First-principles data

## Ru5Pt4 (I4/mmm)
r²SCAN results
unscreened plasma energy of free electrons: 5.13 eV
least unscreened plasma energy over polarisations: 4.98 eV
plasmonic quality −ε1/ε2 at 633 nm: 0.81
sunlight absorbed by an opaque piece: 20 %
daylight through a 10 nm film: 9 %
width of hyperbolic range: 0.00 eV

## LaPdZn6 (P4/mmm)
r²SCAN results
reflectance (450 nm): 62 %
reflectance (550 nm): 73 %
reflectance (633 nm): 72 %
reflectance (650 nm): 72 %

## YZrIn2 (Cmmm)
r²SCAN results
energy of formation: -0.46 eV per atom

## MgGaON (Pca21)
r²SCAN results
electron mass (along c): 0.25 m_e
electron mass (along b): 0.27 m_e
electron mass (along a): 0.27 m_e